Calculated properties

Formula  Space group  Case  Theory  Remark  Result
InAlNSb  #160  +2% biaxial strain in the (0001) plane, other dimensions held  LDA  -  DOS within ~0.2 eV of EF 0.247 states/eV per atom; average in-plane normal stress (+ tensile, − compressive) 2.974 GPa
Cu3Au-type PtNi3  -  at 2 GPa  GGA-PBE  -  DOS within ~0.2 eV of EF 1.567 states/eV per atom; spin polarisation of the electronic states near the Fermi level -69.37 %; largest on-site spin moment 0.721 μ_B
SnCdSTe  #160  -  GGA-PBE  doubtful  DOS within ~0.2 eV of EF 0.079 states/eV per atom
WReS4  P-6m2  -  r²SCAN  -  DOS within ~0.2 eV of EF 0.381 states/eV per atom; spin polarisation of the electronic states near the Fermi level 69.83 %; largest on-site spin moment 0.787 μ_B
Ag2InSn  #123  -  WC  -  DOS within ~0.2 eV of EF 0.327 states/eV per atom; mean carrier speed at the Fermi energy 11.57 10⁵ m/s
FeCoPd2  #225  -  GGA-PBE  -  DOS within ~0.2 eV of EF 1.465 states/eV per atom; mean carrier speed at the Fermi energy 2.244 10⁵ m/s; spin polarisation of the electronic states near the Fermi level -86.67 %; largest on-site spin moment 3.066 μ_B
PtCdGa4Bi4  #21  at 4.5 GPa  GGA-PBE  -  DOS within ~0.2 eV of EF 0.446 states/eV per atom
KTiSe2  #160  -4.5% biaxial strain in the (0001) plane  LDA  -  DOS within ~0.2 eV of EF 0.603 states/eV per atom; mean carrier speed at the Fermi energy 3.160 10⁵ m/s; largest on-site spin moment 0.000 μ_B
ZrMnAu  C2/m  -  GGA-PBEsol  -  DOS within ~0.2 eV of EF 0.806 states/eV per atom; spin polarisation of the electronic states near the Fermi level 3.08 %; largest on-site spin moment 3.083 μ_B
copper antimony disulfide (CuSbS2)  #166  -  GGA-PBEsol  -  DOS within ~0.2 eV of EF 0.173 states/eV per atom; mean carrier speed at the Fermi energy 4.812 10⁵ m/s
AgTe2Se  #139  -  SCAN  doubtful  DOS within ~0.2 eV of EF 0.501 states/eV per atom
Ga2PSb  P3m1  -1% biaxial strain in the (0001) plane  GGA-PBE  -  DOS within ~0.2 eV of EF 0.057 states/eV per atom; energy difference ΔE with respect to the unstrained lattice 2.259 meV/atom; average in-plane normal stress (+ tensile, − compressive) -1.364 GPa